Simulation summary

At the B2GP-PLYP-D3(BJ)//ωB97X-D3(BJ) level, the gas-phase dissociative ionization e⁻ + W(CO)4(CNMe) → W(CO)3(CNMe) + CO⁺ + 2 e⁻ (CNMe: methyl isocyanide) (remark: not checked against measurements) shows an Eth (thermochemical, 0 K) of 16.03 eV.
At the ωB97M-V//ωB97X-D3(BJ) level, the gas-phase dissociative ionization e⁻ + Te(iPr)2 → Te(iPr) + iPr⁺ + 2 e⁻ (remark: not checked against measurements; a structure keeps a stray imaginary mode) shows an Eth (thermochemical, 0 K) of 9.26 eV.
At the PBE0-D3(BJ)//ωB97X-D3(BJ) level, the gas-phase dissociative ionization e⁻ + MeCH=NH → CH2CHNH + H⁺ + 2 e⁻ (parent molecule: ethanimine) shows an Eth (thermochemical, 0 K) of 17.37 eV.
At the B2GP-PLYP-D3(BJ)//ωB97X-D3(BJ) level, dissociative electron attachment to gas-phase IrH(CO)₂ yielding Ir(CO)₂⁻ + H (remark: not checked against measurements) shows an Eth (thermochemical, 0 K) of 0.39 eV.
According to r²SCAN-D4//ωB97X-D3(BJ), the gas-phase dissociative electron attachment e⁻ + RhCp(thf) → Rh(thf) + Cp⁻ (thf: tetrahydrofuran) (remark: not checked against measurements; a ground state's spin is unsure) has an Eth (thermochemical, 0 K) of 1.93 eV.
At the PBE0-D3(BJ)//ωB97X-D3(BJ) level, the gas-phase dissociative ionization e⁻ + SnEt2Cl → SnEt2⁺ + Cl + 2 e⁻ (remark: not checked against measurements) shows an Eth (thermochemical, 0 K) of 10.41 eV.
According to PBE0-D3(BJ)//ωB97X-D3(BJ), the gas-phase dissociative ionization e⁻ + Al(CH2Ph)Cl2 → Al(CH2Ph)Cl⁺ (rearranged) + Cl + 2 e⁻ (remark: not checked against measurements) has an Eth (thermochemical, 0 K) of 11.37 eV.
According to ωB97M-V//ωB97X-D3(BJ), electron ionization of gaseous NiF(OH) with neutral loss of NiF to leave OH⁺ and 2 free electrons (remark: not checked against measurements) has an Eth (thermochemical, 0 K) of 17.02 eV.
At the B2GP-PLYP-D3(BJ)//ωB97X-D3(BJ) level, the gas-phase electron-impact dissociative ionization C₂H₃ + e⁻ → H⁺ + CH₂C + 2e⁻ (parent molecule: vinyl radical) (remark: not checked against measurements) shows an Eth (thermochemical, 0 K) of 16.95 eV.
At the ωB97M-V//ωB97X-D3(BJ) level, the reaction Si(GeH₃)Cl₃(g) + e⁻ → SiCl₃⁺(g) + GeH₃(g) + 2e⁻ (remark: not checked against measurements) shows an Eth (thermochemical, 0 K) of 10.92 eV.
According to ωB97M-V//ωB97X-D3(BJ), the gas-phase dissociative ionization e⁻ + SiH3(dmp) → SiH3⁺ + dmp + 2 e⁻ (dmp: 3-dimethylaminopropyl) (remark: not checked against measurements) has an Eth (thermochemical, 0 K) of 11.70 eV.
At the B2GP-PLYP-D3(BJ)//ωB97X-D3(BJ) level, the reaction CFClI₂(g) + e⁻ → CFI₂⁺(g) + Cl(g) + 2e⁻ (remark: this method's mean absolute error is over its lab check's limit) shows an Eth (thermochemical, 0 K) of 10.65 eV.
According to B2GP-PLYP-D3(BJ)//ωB97X-D3(BJ), the gas-phase electron-impact dissociative ionization Ta(CF₃)F₄ + e⁻ → F⁺ + Ta(CF₃)F₃ + 2e⁻ (remark: not checked against measurements) has an Eth (thermochemical, 0 K) of 23.36 eV.
According to B2GP-PLYP-D3(BJ)//ωB97X-D3(BJ), dissociative electron attachment to gas-phase IrFCl₂ yielding IrFCl⁻ + Cl (remark: not checked against measurements) has an Eth (thermochemical, 0 K) of -0.34 eV.
At the B2GP-PLYP-D3(BJ)//ωB97X-D3(BJ) level, the gas-phase dissociative ionization e⁻ + GeCl2(NEt2) → GeCl(NEt2)⁺ + Cl + 2 e⁻ (remark: not checked against measurements) shows an Eth (thermochemical, 0 K) of 10.15 eV.
At the CCSD(T)//ωB97X-D3(BJ) level, the gas-phase dissociative electron attachment e⁻ + AsMe3 → AsMe2⁻ + CH3 (remark: not checked against measurements) shows an Eth (thermochemical, 0 K) of 2.04 eV.